LAK on r²SCAN geometries gives a Ga atom (neighbours O at 1.82, 1.84 and 1.90 Å; H at 1.56 Å; nearest metal Zn at 3.09 Å; 1.56 Å from the defect) at interstitial H (charge -1; as H on metal; nearest metals Ga at 1.6 Å, Zn at 3.1 Å, Zn at 3.2 Å, Ga at 3.2 Å and Zn at 3.3 Å) in amorphous InGaZnO4 of low density (5.24 g/cm³) (remark: such values missed their lab check; a learned potential made the glass; usually not the lowest form at this charge; the sign means little, as η is near 1) a NQCC C_Q for Ga-71 of 23.2 MHz and an asymmetry ηQ of the quadrupole coupling tensor of 0.99.